Within DFT (LDA), the (11-20) facet of CdHgS2 (space group P3m1) (8.4 Å thick film) is found to have an ionization energy of 6.15 eV.
Within DFT (PBEsol), the (100) facet of HfO2 (space group P42/nmc) (5.4 Å thick film) is found to have an ionization energy of 4.72 eV.
The (010) facet of MgSn2O3 (space group P21/m) (4.0 Å thick film) was studied in DFT (PBE), where its ionization energy equals 4.83 eV.
A two-dimensional (2D) nanosheet of Mo4Se5S3 (space group Cm) (number of layers: 1) was studied in HSE06@PBE (remark: doubtful), where its ionization energy equals 5.48 eV.
The (11-20) facet of GaAlAs2 (space group P3m1) (6.0 Å thick film) was studied in DFT (PBEsol), where its ionization energy equals 5.41 eV.
The (100) facet of PbFCl-type BaHCl (11.1 Å thick film) was studied in PBE+D3, where its ionization energy equals 4.75 eV.
Within SCAN, a two-dimensional (2D) nanosheet of ZnTiO2Cl2 (remark: doubtful) is found to have an ionization energy of 7.85 eV.
A two-dimensional (2D) nanosheet of ε-MoO3 (2 monolayers) was studied in DFT (PBEsol), where its ionization energy equals 8.45 eV. Measurements on MoO3 (Pnma) find an ionisation energy of 9.5 eV.
The (11-20) facet of Al3PAs2 (space group P3m1) (6.0 Å thick film) was studied in DFT (r2SCAN), where its ionization energy equals 5.64 eV.
Within DFT (LDA), a thin (010)-oriented layer of SiO2 (t ≈ 9 Å, outermost O atoms replaced with S) is found to have an ionization energy of 6.26 eV.
Within DFT (LDA), a two-dimensional (2D) nanosheet of BiSbSe3 (space group R3m) (number of layers: 1) is found to have an ionization energy of 5.85 eV.
Within r²SCAN+D3(BJ), a sheet of InGa2Se3 (space group Cm) (1 layer) (remark: doubtful) is found to have an ionization energy of 6.00 eV.
Within PBE0@PBE, the (010) surface of LiSrSb (space group Pnma) (4.7 Å film) is found to have an ionization energy of 3.92 eV.
A two-dimensional (2D) nanosheet of HfSn3Se6S2 was studied in DFT (PBEsol), where its ionization energy equals 6.07 eV.
The (11-20) facet of CdHgTe2 (space group P3m1) (4.6 Å thick film) was studied in PBE+D3(BJ), where its ionization energy equals 5.27 eV.
Within DFT (LDA), the (11-20) facet of PdTeSe (space group P3m1) (3.9 Å thick film) is found to have an ionization energy of 4.78 eV.
Within DFT (PBEsol), the (010) surface of Mg3Cd2O5 (space group Immm) (8.9 Å film) is found to have an ionization energy of 5.10 eV.
Within HSE06@PBE, the (10-11) facet of Li2ZrN2 (space group P-3m1) (7.5 Å thick film) is found to have an ionization energy of 4.10 eV.
Within DFT (r2SCAN), a sheet of GeSb2Te4 (remark: doubtful) is found to have an ionization energy of 5.28 eV.
Within DFT (r2SCAN), a two-dimensional (2D) nanosheet of InSbSeTe2 (space group R3m) (number of layers: 1) (remark: doubtful) is found to have an ionization energy of 4.94 eV.
Within SCAN, the (110) facet of HgTe (space group F-43m) (9.4 Å thick film) is found to have an ionization energy of 5.06 eV. When HgTe (F-43m) is measured, the ionisation energy is 5.5 eV (photoelectric threshold).
Within hybrid DFT (HSE06), the (100) facet of KGaF4 (space group I-4m2) (11.2 Å thick film) is found to have an ionization energy of 10.24 eV.
The (11-20) facet of wurtzite AlN (space group P63mc) (7.8 Å thick film) was studied in DFT (PBE), where its ionization energy equals 5.64 eV. In the lab, AlN (P63mc) shows an ionisation energy of 9.5 eV (air-exposed epitaxial film, unchanged after sputter and anneal, synchrotron ARUPS).
Within DFT (PBEsol), a two-dimensional (2D) nanosheet of Sn2S3Se is found to have an ionization energy of 6.21 eV.